With r2SCAN with HSE06's shift, we obtain for amorphous Si46S40Te14 (remark: a learned potential made the glass) a refractive index at 1550 nm of 2.347.
Calculations on amorphous As$_{24}$Se$_{76}$ with r2SCAN with HSE06's shift (remark: a learned potential made the glass) yield a refractive index at 1550 nm of 2.761.